formula  theory  remark  binding strength at the deepest site, measured from the isolated atom (positive if bound) [eV]  energy relative to an adatom on the pristine sheet at its deepest site [eV]
single Cd atom on freestanding monolayer 1H-WSe$_{2}$ with a V_W defect  rev-vdW-DF2 on r2SCAN+rVV10 geometries  the same calculation in r2SCAN+rVV10 missed its lab check  1.45  -1.29